S_ad on free-standing ML 2H-MoS<sub>2</sub> at 4% tensile biaxial strain by r2SCAN+rVV10 (remark: not checked against measurements) → binding energy of the free neutral atom to the sheet (positive if bound) 2.09 eV